First-principles data

r2SCAN+rVV10 run on W(NtBu)2(NMe2)2 adsorbed on hydroxylated monoclinic HfO2(-111), with 2.3 terminal OH, 2.3 bridging OH and 2.3 H2O per nm², associative (non-dissociative) adsorption at 0.57 nm⁻² (remark: not checked against measurements) finished: electronic adsorption energy ΔE_ads, exothermic negative = -1.15 eV
optB88-vdW//rev-vdW-DF2 run on IrO3 adsorbed on Ir(111) (remark: the same calculation in rev-vdW-DF2 missed its lab check) finished: adsorbate binding energy (negative = attractive) = -3.13 eV, formation energy relative to Ir(s), H₂O(g) and H₂(g) = 3.17 eV
RPBE//rev-vdW-DF2 run on SiH4 adsorbed on Si-terminated C54-TiSi2(111) precovered with 7.3 Cl per nm², 1.36 nm² cell (remark: the same calculation in rev-vdW-DF2 missed its lab check on clean surfaces; the surface itself rearranges; the layer rearranges into a lower form than its reference; may include a further rebuilding of the surface) finished: adsorbate binding energy (negative = attractive) = 0.15 eV
optB88-vdW//rev-vdW-DF2 run on Al(C2H5)2(acac) adsorbed on Al-terminated RuAl(100), acac: acetylacetonate (remark: the same calculation in rev-vdW-DF2 missed its lab check) finished: adsorbate binding energy (negative = attractive) = -2.90 eV, ΔEf [Al(s), CH₄(g), H₂O(g), H₂(g) reference] = 2.94 eV
CCSD(T)-corrected RPA+rSE//r2SCAN+rVV10 run on HfCl4 adsorbed on α-cristobalite SiO2(101) with 4.9 single silanols per nm², coverage 0.61 per nm², intact (remark: not checked against measurements) finished: electronic adsorption energy ΔE_ads, exothermic negative = -1.09 eV
ωB97M-V//r2SCAN+rVV10 run on EtOH adsorbed on bare GaN(10-10), associative (non-dissociative) adsorption at 1.01 nm⁻² (remark: not checked against measurements; at best metastable, as a reacted form is lower in r2SCAN+rVV10) finished: electronic adsorption energy ΔE_ads, exothermic negative = -1.69 eV
HSE06-D3//r2SCAN+rVV10 run on HCHO adsorbed on the hydroxylated monoclinic ZrO₂ (-111) surface (4.5 bridging OH/nm²), associative (non-dissociative) adsorption at 0.75 nm⁻² (remark: not checked against measurements; a bond of the surface opens) finished: electronic adsorption energy ΔE_ads, exothermic negative = -1.59 eV
RPBE-D3//r2SCAN+rVV10 run on clean p(2×2) Si(100) with tilted (buckled) surface dimers and adsorbed H₂, associative (non-dissociative) adsorption at 0.85 nm⁻² (remark: the same calculation in r2SCAN+rVV10 missed its lab check) finished: electronic adsorption energy ΔE_ads, exothermic negative = -0.08 eV
RPBE//rev-vdW-DF2 run on MoF₃ surface species on tetragonal MoSi₂(110) with Mo and Si in the outermost layer (remark: the same calculation in rev-vdW-DF2 missed its lab check) finished: adsorbate binding energy (negative = attractive) = -2.77 eV, formation energy relative to Mo(s), HF(g) and H₂(g) = -1.82 eV
RPBE//rev-vdW-DF2 run on CH₂CO* on Cu(111) (remark: the same calculation in rev-vdW-DF2 missed its lab check) finished: adsorbate binding energy (negative = attractive) = 0.16 eV, formation energy referenced to gas-phase CH₄, H₂O and H₂ = 4.11 eV
rev-vdW-DF2//r2SCAN+rVV10 run on HfCl₄ on a 2×2 InP(100) surface terminated in P dimers, one H per dimer, associative (non-dissociative) adsorption at 0.72 nm⁻² (remark: not checked against measurements) finished: electronic adsorption energy ΔE_ads, exothermic negative = -1.05 eV
RPBE-D3//r2SCAN+rVV10 run on Zr(MeCp)2Me(OMe) adsorbed on hydroxylated α-Al2O3(0001), with 15.3 bridging OH per nm², associative (non-dissociative) adsorption at 0.73 nm⁻² (remark: not checked against measurements) finished: electronic adsorption energy ΔE_ads, exothermic negative = -1.07 eV
RPBE-D3//r2SCAN+rVV10 run on H₂S adsorbed on H-terminated Ge(110), with one H on each top Ge atom, associative (non-dissociative) adsorption at 0.74 nm⁻² (remark: not checked against measurements) finished: electronic adsorption energy ΔE_ads, exothermic negative = -0.17 eV
vdW-DF2 run on acetylacetone (enol) adsorbed on bare Ta(110), coverage 0.81 per nm², intact (remark: the same calculation in r2SCAN+rVV10 missed its lab check) finished: electronic adsorption energy ΔE_ads, exothermic negative = -2.03 eV
r2SCAN+rVV10//rev-vdW-DF2 run on SiH2F2 adsorbed on Ni/Si-terminated NiSi(111) (remark: the same calculation in rev-vdW-DF2 missed its lab check) finished: adsorbate binding energy (negative = attractive) = -0.30 eV, formation energy referenced to gas-phase HF, SiH₄ and H₂ = -2.91 eV
rev-vdW-DF2 run on adsorbed F atom on B-precovered Mo(321), B precoverage 23.4 × 10¹⁴ cm⁻², lateral cell area: 1.11 nm² (remark: this method missed its lab check on clean surfaces; the surface itself rearranges; the layer rearranges into a lower form than its reference) finished: adsorbate binding energy (negative = attractive) = -4.98 eV, ΔE_ads relative to the clean surface (positive = weaker adsorption) = 0.83 eV